First-principles data

Crystal & Symmetry & Theory & Result & lab value \\
\hline
Sc2Se3 & C2/c & r2SCAN meta-GGA & mass density 4.473 g/cc; mean nearest-neighbour distance 2.674 Å; cell parameter a 6.751 Å; b-axis lattice constant 11.50 Å; cell parameter along the c axis 6.642 Å; conventional unit cell angle β 109.8 degrees & Sc2Se3 (Sc2S3 type, orthorhombic, Fddd): density = 4.55 g/cm³ (298 K) \\
SnCaBa2SeS3 & Pm & r2SCAN meta-GGA & frequency of the highest optical mode at Γ in the computed cell 224.3 cm⁻¹ & - \\